{"formula": "LuAgF4", "sg": "I4/mcm", "case": "gap: HSE06, wavelength: 589, thickness: 500", "xc": "an independent-particle absorption spectrum (r2SCAN, shifted to HSE06's gap)", "calculated height of the onset of absorption above the band gap [eV]": 1.25, "spread of the onset of absorption between polarisations [eV]": 0.88, "absorption coefficient at 589 nm [per μm]": 0.00, "limiting solar efficiency of a film 500 nm thick [%]": 0.0, "refractive index at 589 nm": 1.62, "birefringence at 589 nm": 0.007}